H/Ge(001)-(2×1), reaction Si3H8(g) + H* → SiH3* + Si2H6(g) (exchange with a surface group; the molecule's Si atom gives one of its own H atoms to the leaving group, and takes the surface's) at a surface Ge atom, in-plane supercell area 2.56 nm² by transition-state theory on HSE06-D3(BJ)//r²SCAN+rVV10 (remark: not checked against measurements; a higher saddle may lie on the way) -> base-10 logarithm of the per-site rate (s⁻¹, per free site) of barrier crossing from the gas at 1 Torr and 300 °C -10.1, base-10 logarithm of the per-site rate (s⁻¹, per free site) of barrier crossing from the gas at 1 Torr and 400 °C -8.4, base-10 logarithm of the per-site rate (s⁻¹, per free site) of barrier crossing from the gas at 1 Torr and 500 °C -7.1, log10 k (s⁻¹) for barrier crossing from the adsorbed state, 300 °C -3.7, log10 k (s⁻¹) for barrier crossing from the adsorbed state, 400 °C -1.2, log10 k (s⁻¹) for barrier crossing from the adsorbed state, 500 °C 0.6